Calculated properties

AlBN2 (P-4m2), Pb substituting for Al, 1 in 8 by DFT-PBEsol => substitution energy 8.5 eV
monoclinic VCrP2Se8 (#5) by rVV10 => mean spacing of the layers 6.407 Å
orthorhombic TiSnS4 (#74), (110) facet, 7.5 Å film by PET-OMAD-S (machine-learned potential) => surface energy 0.4 J/m²
tetragonal Ba2SnPbO6 (#87), (100) facet, 11.8 Å film by SCAN (remark: doubtful: it includes the strain energy of another functional's geometry) => surface energy 1.1 J/m²
In5PAs4 (R3m), (11-20) surface, 8.6 Å film by DFT-r2SCAN => mean distance to the nearest neighbour 2.598 Å, distance between the film's outermost nuclei 7.067 Å, shortest distance between two atoms 2.520 Å
orthorhombic ScAlN2 (#25) by DFT-PBEsol => formation energy -1.6 eV per atom
CrNb2CN2 (Imm2), (010) surface, 6.5 Å film by DFT (LDA) => work function 3.7 eV
LiSr2ReO6 (I4/m), (100) surface, 8.3 Å film by MACE-MPA-0 (machine-learned potential) => surface energy 1.0 J/m²